Computed values

| Crystal | Space group | Case | Theory | Remark | Result |
|---|---|---|---|---|---|
| iron monoantimonide (FeSb) | P6_3/mmc | opposite spins on successive (10-10) layers | SCAN | - | net magnetization 0.00 Bohr magnetons per atom |
| Ga4Al3As7 | R3m | - | GFN1-xTB (tight binding) | - | Debye temperature from elastic constants 292.6 K |
| Cd2HfSnO6 | C2/m | - | SevenNet-0+D3(BJ) (machine-learned potential) | without LO-TO splitting | top zone-centre optical mode 733 cm-1 |
| GeSn2ZnO4 | Imm2 | at a pressure of 3 GPa | r²SCAN | - | calculated lowest direct band-gap energy E_dir 1.699 eV |
| SnGeSi2O8 | Immm | -2% strain applied along the [100] axis | PBE+D3 | - | calculated lowest direct band-gap energy E_dir 2.748 eV |
| CuAu-ordered GaAlN2 | P-4m2 | -1% biaxial strain parallel to (001) | SCAN | - | calculated lowest direct band-gap energy E_dir 3.358 eV |
| Si5GeN8 | Cc | - | GGA-PBEsol | - | formation energy from the elements -1.09 eV atom⁻¹ |
| Ir2ZnSi2 | P-3m1 | +1% biaxial strain parallel to (0001) | GGA-PBE | doubtful | average in-plane normal stress (+ tensile, − compressive) -0.373 GPa |